Computed values

crystal; symmetry; system; theory; remark; result
rhombohedral NaYIn₂Br₆; R3; +1.8% [0001]/[112̄0] shear strain; DFT-r2SCAN; without LO-TO splitting; highest zone-center phonon frequency 190 cm-1
MgPt2Ga; P4/mmm; -; DFT-HSE06; -; "density of states within about 0.2 eV of the Fermi level 0.205 states/eV per atom; shear modulus (Hill average) 74.85 GPa; Young's modulus (Hill average) 195.7 GPa; elastic constant C11 248.6 GPa; elastic constant C12 139.1 GPa; elastic constant C13 126.5 GPa"